DFT results

compound	case	theory	remark	result
non-crystalline In–Ga–Zn oxide with [In]:[Ga]:[Zn] = 1:4:1	O atom (bonded to 1 Ga and 2 Zn; 2.63 Å from the defect) at an O vacancy holding one H (charge -1; as H on metal; the missing O was bonded to 1 In and 2 Ga; nearest metals Ga at 1.5 Å, In at 1.6 Å, Ga at 2.3 Å, Ga at 3.3 Å and Zn at 3.6 Å)	r2SCAN	such values missed their lab check; a learned potential made the glass; metals trap two of the electrons, and in HSE06 such forms are almost never as stable as charge +1	¹⁷O C_Q 5.86 MHz; asymmetry parameter of the nuclear quadrupole interaction 0.41
ZrO2:Ta,N (P21/c monoclinic) with 6.25% cation-site Ta and 3.12% anion-site N	0 GPa, Zr30Ta2O62N2 quasirandom supercell, single configuration	PBEsol	not checked against measurements	short lattice constant of the pseudocubic cell 5.120 Å; intermediate pseudocubic lattice constant 5.195 Å; longest edge of the pseudocubic cell 5.298 Å